Simulation summary

Task: estimate the r2SCAN+rVV10 result for Pnma SrY2O4(100) on C2/m Gd3BiO3(001).
Answer: work of separation W_sep 1.15 J m-2, shortest interfacial contact distance 2.27 angstrom and interfacial dipole energy -1.68 eV

Q: What does r2SCAN+rVV10 give for I41/amd YSi2(001) on I-42d ZnSnP2(100) (remark: this method failed a lab check: work of separation)?
A: The work of separation W_sep is 1.56 J m-2.